DFT results

Q: What does optB88-vdW//r²SCAN+rVV10 give for the reaction Ru(EtCp)(NC4H4) → Ru(EtCp)* + NC4H4* (Ru(EtCp)(NC4H4) = (ethylcyclopentadienyl)(pyrrolyl)ruthenium) on bare Ru(0001) slab (slab cell with a surface area of 1.01 nm²) (remark: not checked against measurements)?
A: The energy of the adsorbed products relative to the separated reactants is -3.54 eV.